Calculated properties

trigonal CsScW2O8 in P-3m1, trigonal by SG4 => one-third of the trace of the high-frequency dielectric tensor 2.975, polarization-averaged long-wavelength refractive index 1.725, signed birefringence (n_ε − n_ω) -0.067
B4As3P in P-43m by DFT (PBEsol) (remark: doubtful) => one-third of the trace of the high-frequency dielectric tensor 9.797, polarization-averaged long-wavelength refractive index 3.130